Formula  Symmetry  Theory  Result
Tl2Pt2O7  Fd-3m  DFT (r2SCAN)  magnetic moment 0.00 μB per atom
KAsTeO6  P-31c  DFT (r2SCAN)  modulus of elasticity in shear 35 GPa; tensile modulus 89 GPa